At the DFT-PBEsol level, a potassium-on-gallium substitution (K_{Ga}) in monoclinic Ga2O3 (octahedral Ga site, charge -2) shows a minimum principal value of the onsite force-constant tensor Φ_ii of the potassium atom of 7.2 eV/Å², a K self-force constant in the principal direction of intermediate stiffness of 11.6 eV/Å² and a largest eigenvalue of the on-site force-constant matrix of K of 12.6 eV/Å².